crystal & system & theory & result \\
\hline
vapor-phase conversion of Ti(CH3)Cl3 to Ti(CH3N(CH3)NH)(CH3)Cl2 by protonolysis with (CH3)2NNH2 (byproduct HCl) & - & ωB97X-D3(BJ) & r_Ti–N (new bond in product 1) 1.85 Å; Mayer bond order of the new Ti-N bond in the first product 1.34; first product's Hirshfeld charge on titanium 0.43 e; d(H–Cl) of the new bond in the second product 1.28 Å; Mayer bond order of the new H-Cl bond in the second product 0.99 \\
reaction of Ti(NH2)Cl3 with NH3 to form Ti(NH2)2Cl2 and HCl in the gas phase & - & ωB97X-D3(BJ) & r_Ti–N (new bond in product 1) 1.85 Å; Mayer bond order of the new Ti-N bond in the first product 1.24; first product's Hirshfeld charge on titanium 0.51 e; d(H–Cl) of the new bond in the second product 1.28 Å; Mayer bond order of the new H-Cl bond in the second product 0.99 \\
intermediate of the gas-phase reaction Ti(N(CH3)2)4 + Si(NH2)4 → Ti(N(CH3)2)3(NH2) + Si(NH2)3(N(CH3)2) & singlet, with both the old and the new bonds; second reactant: a molecular model of an amino group; surface modeled: silicon nitride & ωB97X-D3(BJ) & Ti-N internuclear distance for the bond broken in going from reactants to products 2.23 Å; Ti-N Mayer bond order (bond broken by the reaction) 0.39; Si-N internuclear distance for the bond broken in going from reactants to products 1.79 Å; Si-N Mayer bond order (bond broken by the reaction) 0.98; Ti–N distance (bond formed in the reaction) 2.32 Å; Ti–N Mayer BO (bond made in the reaction) 0.38 \\
first transition state in the aqueous cleavage of the Ti-N bond of Ti(OH)3-NHTi(OH)3 (a cluster model of the oxidised surface of a nitride of Ti) by NH2OH (by its O) & 3 further explicit waters, etchant at 1 mol/L, a path on which the metal first binds the new group; at this point: Ti-O forms and H transfer & B3LYP-D4/C-PCM & Ti–N distance to the leaving group 2.218 Å; imaginary frequency magnitude 622 cm⁻¹; Ti···O distance for the bond being formed 2.591 Å; entering group–reaction centre–leaving group angle 86 ° \\